DFT results

We ran r2SCAN+rVV10 on HI on clean Mo(110) (not dissociated, surface concentration 0.89E14 cm-2) (remark: at best metastable, as a reacted form is lower in r2SCAN+rVV10) and found that its shortest interfacial I-Mo bond, adsorbate I to substrate Mo is 2.80 Å and its largest I-H bond length change, adsorbed minus free molecule is 0.093 Å.